DFT results

| compound | space group | method | calculated band-gap energy [eV] |
|---|---|---|---|
| Ga2Al3P5 | R3m | HSEsol | 2.1 |